Simulation summary

According to HSE, a magnesium-for-gallium substitution next to a magnesium-for-gallium substitution in beta-gallium sesquioxide (charge +1, spin 3/2, on the Ga site with 6 O at a mean 2.00 Å and the Ga site with 6 O at a mean 2.00 Å, about C1 symmetry, nucleus: Ga with 4 O at 1.81 to 1.91 Å, 3.63 Å from the atom with the most spin) (remark: the isotropic part lacks core polarization) has a ⁶⁹Ga isotropic hyperfine coupling of -26.9 MHz and a b(⁶⁹Ga) (axial hf term, A∥ = a + 2b) of 0.75 MHz. According to PBEsol on HSE06 geometries, Al on Ga's site next to Ca on Ga's site in wurtzite GaN (space group P63mc) (charge +1, spin 1, about C1 symmetry, nucleus: Ga with 4 N at 1.91 to 1.98 Å, 4.07 Å from the atom with the most spin) (remark: the isotropic part lacks core polarization) has a ⁶⁹Ga isotropic hyperfine coupling of -28.2 MHz and a b(⁶⁹Ga) (axial hf term, A∥ = a + 2b) of 0.76 MHz.